* Hf$_{5}$Ru$_{3}$ (No. 123), (001)-oriented surface: RPBE (remark: on the second side of (001), next to Hf and Ru) E$_{ads}$(dissociated CO, adjacent fragments, RPBE) -5.06 eV
* Nb$_{6}$Zn$_{7}$ (No. 166), (0001)-oriented surface: RPBE (remark: on the Nb side of (0001), next to Nb and Zn) E$_{ads}$(dissociated CO, adjacent fragments, RPBE) -2.08 eV